First-principles data

Cd2ZnTe3 [Cc] was studied in HSE, where its calculated minimum vertical gap between the valence and conduction bands equals 1.70 eV and its bandgap calculated with spin–orbit coupling (SOC) equals 1.40 eV.